orthorhombic Sc8Sn2SeS5 (space group #71) by r2SCAN → volume per atom 20.0 Å³ per atom
hexagonal NbAu2 (space group #191), gold-site cadmium, 1 in 18 by HSE12s → D(E) averaged from about 0.4 eV below to about 0.4 eV above E_F 0.306 states/eV per atom
tetragonal CoPdZn6 (space group #123), neutral cobalt vacancy, 32-atom cell by r2SCAN+rVV10 → D(E) averaged from about 0.4 eV below to about 0.4 eV above E_F 0.407 states/eV per atom
trigonal Ba3MnGe2O8 (space group #164), neutral oxygen vacancy (2-fold site), 28-atom cell by r2SCAN → net spin magnetic moment per cell 9.999 Bohr magnetons, maximum local spin moment 4.524 Bohr magnetons